Calculated properties

Nb2PdS6 (space group No. 12), titanium substitutional on niobium (Ti_Nb), 1 out of 6
functional: r²SCAN
remark: doubtful: it includes the strain energy of another functional's geometry
substitutional energy: -0.07 eV

Nb2CuO6 (space group No. 2), (1 0 0) slab, 7.3 Å slab
functional: GGA-PBEsol
remark: not the ground state
electron affinity χ: 5.70 eV

AgPdSc2 (space group No. 123), neutral silver monovacancy (V_Ag), pure-element reservoirs, 32-atom supercell
functional: r²SCAN
energy of formation: 1.32 eV

AgCuO2 (space group P21/c), (010) surface, 4.9 Å film
functional: r²SCAN
work function: 5.15 eV

ZrNiGe (space group Pnma), (100) surface, 9.8 Å film
functional: r²SCAN
surface energy γ: 2.27 J m⁻²

BaMg2AsBi (space group No. 8)
functional: HSE06
volume per atom: 30.4 Å³/atom

ScSiTe3 (space group P-31m)
functional: N12
hole effective mass (harmonic mean over directions): 0.290 m_e

ordered Rb0.5K0.5PbI3 (space group No. 146), tellurium substitutional on iodine (Te_I) (site 1 of 2), 1 out of 18
functional: CAM-B3LYP
calculated electronic gap between occupied and empty levels: 3.627 eV
total spin magnetic moment of the cell: 1 μ_B
maximum local spin moment: 0.689 μ_B

Mo3NbSe6Te2 (space group No. 1), arsenic substitutional on tellurium (As_Te) (next to 1 Mo and 2 Nb), 1 out of 4
functional: rVV10
remark: doubtful: it relaxed to a cell whose proportions differ from the given one's by over 8%
substitutional energy: 0.55 eV

WSSe (space group No. 51), neutral interstitial selenium (Se_i), pure-element reservoirs, 24-atom supercell
functional: PET-OMat-S+D3(BJ) (machine-learned potential)
remark: doubtful: the cells may differ in a second way, such as a distortion that only some of them made, so their differences needn't come from the stated change
energy of formation: 2.98 eV

GaZnNO (space group No. 29), phosphorus substitutional on nitrogen (P_N), 1 out of 8
functional: HSE06
calculated largest energy gap near the Fermi level: 2.338 eV
calculated electronic gap between occupied and empty levels: 2.338 eV

RuRh4 (space group C2/m)
functional: r²SCAN+rVV10+SOC
density of states N(E) averaged over approximately E_F ± 0.4 eV: 1.161 states/eV per atom